According to PBEsol on r²SCAN+rVV10 geometries, perovskite CaTiO3 with 4 K for Ca and 4 Nb for Ti in 8 formula units (one quasi-random cell, stress-free, space group P1, pseudocubic axes a ≤ b ≤ c) (remark: not checked against measurements) has a mean Born effective charge Z*_aa of Ti of 7.17 e, an average Born effective charge of Ti along the b axis of 6.71 e, a mean titanium Born dynamical charge along c of 5.99 e, a mean Born effective charge Z*_aa of Nb of 8.24 e, an average Born effective charge of Nb along the b axis of 8.25 e and a mean niobium Born dynamical charge along c of 7.33 e.
According to PBEsol on r²SCAN+rVV10 geometries, Al-substituted anatase TiO2 with 2 Al on the Ti sublattice and 1 vacancy on the O sublattice per 32 f.u. (lowest arrangement found, stress-free, space group C2/m, the ideal anatase cell's axes a ≤ b) (remark: not checked against measurements) has a mean Born effective charge Z*_aa of Ti of 6.35 e, an average Born effective charge of Ti along the b axis of 6.25 e, a mean titanium Born dynamical charge along c of 5.59 e, a mean Born effective charge Z*_aa of Al of 4.06 e, an average Born effective charge of Al along the b axis of 2.81 e and a mean aluminum Born dynamical charge along c of 3.60 e.
At the PBEsol on r²SCAN+rVV10 geometries level, a TiO2/SnO2 superlattice (anatase structure, (100) orientation) (3 and 1 cation planes in turn, stress-free, space group Pmma, the ideal anatase cell's axes) (remark: not checked against measurements) shows a mean Born effective charge Z*_aa of Ti of 6.17 e, an average Born effective charge of Ti along the b axis of 6.17 e, a mean titanium Born dynamical charge along c of 5.43 e, a mean Born effective charge Z*_aa of Sn of 4.95 e, an average Born effective charge of Sn along the b axis of 4.14 e and a mean tin Born dynamical charge along c of 4.56 e.
At the PBEsol on r²SCAN+rVV10 geometries level, 8-formula-unit perovskite BaTiO3 supercell with 2 K for Ba and 2 Nb for Ti (one quasi-random cell, stress-free, space group Cm, pseudocubic axes a ≤ b ≤ c) (remark: not checked against measurements) shows a mean Born effective charge Z*_aa of Ti of 6.52 e, an average Born effective charge of Ti along the b axis of 6.52 e, a mean titanium Born dynamical charge along c of 5.65 e, a mean Born effective charge Z*_aa of Nb of 8.14 e, an average Born effective charge of Nb along the b axis of 8.14 e and a mean niobium Born dynamical charge along c of 7.84 e.